compound; symmetry; case; theory; result
Zr₂CN; P3m1; -; DFT-r2SCAN; N(E) within ~0.4 eV of EF 0.240 states/eV per atom
In7N3As3Sb; Imm2; -2.4% uniaxial strain along [001], other dimensions held; WC; N(E) within ~0.4 eV of EF 0.144 states/eV per atom
Au₄Al₂Sn₃BiSb₂; I4̄2m; same cell size and shape as Au₄In₂Sn₃BiSb₂; optB86b-vdW; N(E) within ~0.4 eV of EF 0.432 states/eV per atom
ordered Hf₀.₅Ti₁.₅Ge; Fmm2; -; DFT-HSE06; "N(E) within ~0.4 eV of EF 0.382 states/eV per atom; maximum zone-centre phonon frequency ω_max of the modelled cell 324.4 cm-1; ΔE_mix vs. I4/mcm Hf₂Ge and I4/mcm Ti₂Ge 27.15 meV atom⁻¹"
CuNiO2; Pmmm; -; DFT-r2SCAN; "N(E) within ~0.4 eV of EF 0.302 states/eV per atom; spin polarisation in the vicinity of the Fermi level -35.49 %; largest single-site spin moment (m_max) 1.602 μ_B"
HgGaAsTe; Cm; -; DFT-HSE06; N(E) within ~0.4 eV of EF 0.054 states/eV per atom
PtNiRu2; P4/mmm; -; vdW-DF-cx; N(E) within ~0.4 eV of EF 1.535 states/eV per atom
Mg3Ta2NbPt6; Cmmm; -; DFT-PBEsol; "N(E) within ~0.4 eV of EF 0.408 states/eV per atom; GH 101.8 GPa; Young's modulus E in the Hill approximation 256.8 GPa; maximum zone-centre phonon frequency ω_max of the modelled cell 320.9 cm-1; ΔE_mix vs. P4/mmm MgTaPt₂ and P4/mmm MgNbPt₂ -1.834 meV atom⁻¹; Poisson's ratio (Hill) 0.261"